Computed values

## amorphous HfO2 with 6.7 OH per nm², reaction O-H* + HfCpCl3 → O-Hf(C5H5)Cl2* + HCl (HfCpCl3 = trichloro(cyclopentadienyl)hafnium) at a full inhibitor layer of bis(dimethylamino)dimethylsilane (bound by SiMe2(NMe2)2 + H* → SiC4H12N* + C2H7N; 1.7 per nm²), 1.19 nm² cell
HSE06-D3(BJ)//r2SCAN+rVV10 results
remark: not checked against measurements; one patch of a glass that a learned potential made
reaction energy from the separated reactants to the separated products: 0.73 eV